compound & case & theory & remark & log10 of the net rate per site in s⁻¹ at 150 °C, ignoring competing reactions & log10 of the net rate per site in s⁻¹ at 250 °C, ignoring competing reactions & log10 of the net rate per site in s⁻¹ at 350 °C, ignoring competing reactions \\
\hline
amorphous HfO$_{2}$ surface bearing 6.7 OH groups per nm² & reaction [C2H5O]* + HfCl4 → Cl* + [C2H5O]HfCl3 at a full inhibitor layer of ethanol (bound by EtOH + OH* → C2H5O* + H2O; 5.9 per nm²), less one molecule per cell,, 1.19 nm² slab cell, gas phase at 10 Pa & transition-state theory on optB88-vdW//r²SCAN+rVV10 & not checked against measurements; from a constrained structure, not a true saddle; in the adsorbed product the ligand only bridges to the surface; one patch of a glass that a learned potential made; the separated products may be too high; the top may be a constrained point on the way into the layer; with estimated vibrations & 4.1 & 3.8 & 3.2 \\